formula & symmetry & case & theory & compression modulus [GPa] & lab value \\
\hline
PtHf$_4$Si$_3$ & Pm, no. 6 & - & MACE-MPA-0 (machine-learned potential) & 154 & - \\
Ti$_2$WNbO$_8$ & Imm2, no. 44 & - & PET-MAD-S 1.6 (machine-learned potential) & 229 & - \\
TiSnN$_2$ & R$\bar{3}$m, no. 166 & - & PET-OMAD-S (machine-learned potential) & 162 & - \\
MgSc & Pm-3m & on the lattice of MgAg & PET-MAD-S 1.6 (machine-learned potential) & 105 & - \\
VTi$_3$O$_8$ & Cm, no. 8 & - & MACE-MPA-0 (machine-learned potential) & 153 & - \\
InPd & Pm$\bar{3}$m, no. 221 & - & MACE-MPA-0 (machine-learned potential) & 105 & - \\
Zn$_3$HgSeSTe$_2$ & Cm, no. 8 & - & Stillinger-Weber (force field) & 68 & - \\
zinc blende NiO & - & - & PBEsol & 161 & NiO (Fm-3m): bulk modulus 191 GPa \\